Computed values

## zirconium disilicide (ZrSi2) in No. 63, vacancy-assisted Cr migration, Zr-site substitution with a V_Zr partner, c < a < b setting
optB86b-vdW on r2SCAN geometries results
remark: not checked against measurements; may not be converged with the cell's size
solute–vacancy binding energy (positive = attractive): 0.19 eV